RbCaVCl₆ (P312), neutral chlorine self-interstitial, 27-atom host supercell, chemical potentials taken from the elemental phases
functional: TM
remark: doubtful: it includes the strain energy of another functional's geometry
E_form: -0.93 eV